1. Bi4SiTe7 (space group P-3m1): HSE06 with spin-orbit coupling narrowing of HSE06's band gap by spin-orbit coupling 0.93 eV
2. Sc4GeSe3 (space group I4/mmm): HSE06 with spin-orbit coupling narrowing of HSE06's band gap by spin-orbit coupling 0.00 eV
3. AgAsSe (space group Pnma): HSE06 with spin-orbit coupling narrowing of HSE06's band gap by spin-orbit coupling 0.05 eV
4. InTaS2 (space group P-6m2): HSE06 with spin-orbit coupling narrowing of HSE06's band gap by spin-orbit coupling 0.00 eV
5. Pb5Bi4 (space group P21/m): HSE06 with spin-orbit coupling narrowing of HSE06's band gap by spin-orbit coupling 0.00 eV
6. Ni3Bi2S2 (space group C2/m): HSE06 with spin-orbit coupling narrowing of HSE06's band gap by spin-orbit coupling 0.00 eV
7. SrCu2Sb2 (space group P4/nmm): HSE06 with spin-orbit coupling narrowing of HSE06's band gap by spin-orbit coupling 0.00 eV
8. Bi4GeTe7 (space group P-3m1): HSE06 with spin-orbit coupling narrowing of HSE06's band gap by spin-orbit coupling 0.95 eV